AlPtY4Zn2 (space group R-3m), cadmium replacing zinc, site fraction 1/8 by DFT (PBEsol) → mean density of states in a window of roughly ±0.4 eV centred on E_F 0.592 states/eV per atom
C4Ti2V3 (space group C2/m) by PET-OMAD-S (machine-learned potential) → Hill shear modulus 138.6 GPa, E_Hill 345.2 GPa, Poisson's ratio (Voigt–Reuss–Hill average) 0.246, longitudinal sound speed in the polycrystalline material 8.690 km s⁻¹, polycrystalline shear wave velocity 5.047 km s⁻¹, Debye temperature derived from elastic moduli 772.3 K